Q: What does B3LYP-D4/C-PCM give for the third intermediate in the aqueous cleavage of the Si-N bond of SiF3-NHSiH3 (a cluster model of silicon nitride) by H3PO4 with H3O⁺ (3 further explicit waters, etchant at 1 mol/L, its parts already together, associative path; at this point: adduct)?
A: The Si-N distance (bond to the leaving group) is 1.935 Å.

Task: estimate the ωB97M-V//ωB97X-D3(BJ) result for the dissociative (e,2e) reaction of gas-phase CH2FCF3 leading to atomic F and rearranged CF3CH2⁺ (parent molecule: 1,1,1,2-tetrafluoroethane).
Answer: thermochemical threshold energy at 0 K 13.59 eV

Task: estimate the rev-vdW-DF2 result for CH3N(C)CH2CNCH3 adsorbed on the Co(0001) surface (remark: this method missed its lab check).
Answer: formation energy (against CH4(g), NH3(g) and H2(g)) 4.88 eV

Q: What does DFT-HSE06 give for a Ge dangling bond with two Ge back bonds and one O back bond near the Ge(001)/Al2O3 interface after Cl addition (0.8 Å into the germanium from its upper (001) interface with Al2O3 (interface 1)) (remark: one site in one model)?
A: The net spin moment (charge state 0) is 0.00 μB, the length of the Cl atom's shortest bond, to Ge (charge state 0) is 2.194 Å and the intrinsic atomic orbital (IAO) charge of the Cl atom (charge state 0) is -0.23 e.

Q: What does a collision-limit estimate on CCSD(T)//PBE0-D3(BJ) give for the gas-phase reaction ZnH(SiH3) → Zn(SiH3) + H (remark: not checked against measurements)?
A: The log10 of an upper bound on the high-pressure rate constant in s⁻¹ (200 °C) is -19.3, the log10 of an upper bound on the high-pressure rate constant in s⁻¹ (300 °C) is -13.0 and the log10 of an upper bound on the high-pressure rate constant in s⁻¹ (400 °C) is -8.5.

Q: What does RPBE + Boltzmann transport with electron-phonon scattering give for intermetallic Hf2Au (I4/mmm, No. 139) (remark: the same calculation in r2SCAN missed its lab check on Hall coefficients for a constant mean free path)?
A: The ordinary weak-field Hall coefficient at 295 K (negative if electron-like) (field along a) is 16.6 ×10⁻¹⁰ m³/C, the ordinary weak-field Hall coefficient at 295 K (negative if electron-like) (field along c) is 3.11 ×10⁻¹⁰ m³/C, the ordinary weak-field Hall coefficient at 295 K (negative if electron-like) (averaged over directions) is 12.1 ×10⁻¹⁰ m³/C and the phonon-limited Hall mobility at 295 K (from the means over directions) is 53 cm²/(V s).

Task: estimate the transition-state theory on ωB97M-V//PBE0-D3(BJ) result for the gas-phase reaction POCl3 + NH3 → POCl2(NH2) + HCl (remark: not checked against measurements; the barrier from the reactants' complex may be much higher).
Answer: log10 of the rate per molecule in s⁻¹ under 100 Pa of the co-reactant (200 °C) -8.6, log10 of the rate per molecule in s⁻¹ under 100 Pa of the co-reactant (300 °C) -6.6 and log10 of the rate per molecule in s⁻¹ under 100 Pa of the co-reactant (400 °C) -5.2

Q: What does DFT-r2SCAN give for an O atom (bonded to 3 In; 3.13 Å from the defect) at an O vacancy holding one H (charge -1; as H on metal; the missing O was bonded to 3 In; nearest metals In at 1.5 Å, In at 2.1 Å, In at 2.4 Å, Zn at 2.4 Å and In at 3.6 Å) in non-crystalline In-Zn oxide of metal composition In:Zn = 2:1 (remark: not checked against measurements; a learned potential made the glass; it may ionize in a larger cell; metals trap two of the electrons, and in HSE06 such forms are almost never as stable as charge +1; includes a lasting rearrangement of the glass; without the cell's charged background, about 0.2 eV higher per unit of positive charge; with the core hole its sign may differ)?
A: The initial-state O 1s binding-energy shift (relative to its element's mean in the defect-free film) is -0.03 eV and the initial-state O 1s binding-energy shift (relative to the same atom without the defect) is 0.37 eV.